BiSb₃SeTe₅ (Cm), under biaxial strain of +1.6% in the (010) plane by PBE+D3(BJ) => volume 31.8 Å³ per atom
PbTi₂SnO₆ (P4/mmm) by PBEsol => hole mass (harmonic mean over directions) 0.387 m_e
InAlNSb (P3m1), uniaxial strain ∥ [0001]: -1% by r2SCAN+SOC => volume 21.5 Å³ per atom
CsGaF₄ (I4̄m2) by PBEsol => energy of formation -2.74 eV per atom
W3MoGeSi7 (Pm) by PET-OMat-S (machine-learned potential) (remark: without LO-TO splitting) => top optical phonon 415 cm⁻¹
Sc₂PbZrO₆ (Pmn2₁), uniaxial strain ∥ [100]: +4.5% by HSE06 => theoretical band gap 4.45 eV
MgCd₂ZnS₄ (P3m1), uniaxial strain ∥ [11̄00]: -1% by r²SCAN => mean electron mass 0.20 electron masses
YAlN₂ (P4/mmm) by PET-MAD-S 1.6 (machine-learned potential) => energy of formation -1.24 eV per atom
BaSi6N8 (Imm2), +1% biaxial strain in the (100) plane by PBE => mean electron mass 0.98 electron masses
ScB3N4 (P-6m2) by MACE-MPA-0 (machine-learned potential) (remark: doubtful: it includes the strain energy of another functional's geometry) => energy of formation 0.09 eV per atom
Cs₂PbSnI₆ (P4/mmm) by PBE => volume 51.4 Å³ per atom
ZrHf₃Si₂Ge₂ (Pm) by PBEsol => density of states within about 0.2 eV of the Fermi level 0.262 states/eV per atom